{"formula": "YbPd3Pt2", "sg": "Cmmm", "xc": "SevenNet-0 (machine-learned potential)", "bulk modulus [GPa]": 144}